DFT results

Compound	Space group	Theory	Result
Ca7H12Cl2	P-6	DFT (r2SCAN)	rms displacement at 298 K (Ca, c) 0.089 Å; rms displacement at 298 K (Ca, perpendicular to c) 0.091 Å; rms displacement at 298 K (H, c) 0.154 Å; rms displacement at 298 K (H, perpendicular to c) 0.153 Å; rms displacement at 298 K (Cl, c) 0.095 Å; rms displacement at 298 K (Cl, perpendicular to c) 0.101 Å
CaNiRuO6	C2	r²SCAN+U	mean phonon frequency 377 cm-1; Debye temperature of the mean phonon frequency 723 K; widest phonon gap 88 cm-1; zero point energy 70.1 meV/atom; isochoric specific heat at 298 K 0.565 J/(g K)